Compound & Case & Method & Remark & Result \\
\hline
elementary step HCOOH* → HCOO* + H* on CO-covered Rh(111) with 6.0 preadsorbed CO per nm² & 1.01 nm² of surface per periodic cell & r2SCAN+rVV10//rev-vdW-DF2 & the same calculation in rev-vdW-DF2 missed its lab check on clean surfaces' barriers; any barrier to entering the layer is left out; the slab's lower magnetic state isn't used & apparent activation energy relative to the gas-phase reactant -0.64 eV \\
elementary step MoO$_2$Br$_2$* → MoOBr$_2$* + O* on NH-covered Mo(110) with 7.1 preadsorbed NH per nm² & 1.12 nm² of surface per periodic cell & optB88-vdW//rev-vdW-DF2 & the same calculation in rev-vdW-DF2 missed its lab check on clean surfaces' barriers; the layer has a lower arrangement that the search missed; the layer rearranges into a higher form than its reference, and a lower one may exist; the search may have missed a lower arrangement of the layer & apparent activation energy relative to the gas-phase reactant -4.30 eV; transition-state energy relative to that on the clean surface, both referenced to the gas phase 0.72 eV \\
the reaction RuCp2* → Ru(cyclo[CCHCHCHCH])(Cp)* + H* on Ru(0001) precovered with 1.3 (Cp) per nm² & 1.59 nm² cell & r2SCAN+rVV10//rev-vdW-DF2 & the same calculation in rev-vdW-DF2 missed its lab check on clean surfaces' barriers; any barrier to entering the layer is left out; the top lies below the separated reactants or products & apparent activation energy relative to the gas-phase reactant -0.91 eV \\
Ir(CH$_2$CHCH$_2$)(CO)$_3$(ads) → Ir(CH$_2$CCH$_2$)(CO)$_3$(ads) + H(ads) on the Ir(111) surface & - & RPBE//rev-vdW-DF2 & the barrier may be far too high, as the path may not begin at the reactant's lowest pose; it probably has a faster way to split & apparent activation energy relative to the gas-phase reactant -1.27 eV \\